Computed values

Task: estimate the r²SCAN result for neutral silicon on the titanium site in HfTi2SiO8 in P2/m, #10 (48-atom cell, from the pure elements).
Answer: formation energy 2.0 eV

Q: What does r²SCAN+D3(BJ) give for a neutral O vacancy in Ag2PdO2 in C2/m (35-atom cell, from the pure elements) (remark: doubtful: it includes the strain energy of another functional's geometry)?
A: The formation energy is 1.8 eV.